DFT results

Compound & System & Functional & Remark & Electric quadrupole coupling constant C_Q of the O-17 nucleus [MHz] & Quadrupole asymmetry parameter η \\
\hline
amorphous In-Ga-Zn-O (In:Ga:Zn = 1:3:2) & O atom (bonded to 2 In and 2 Zn; 3.47 Å from the defect) at an O vacancy (charge 0; the missing O was bonded to 1 In, 1 Ga and 2 Zn; nearest metals In at 1.5 Å, Zn at 1.8 Å, Ga at 2.0 Å, Zn at 2.5 Å and Ga at 3.6 Å) & r²SCAN & such values missed their lab check; a learned potential made the glass & 1.95 & 0.65 \\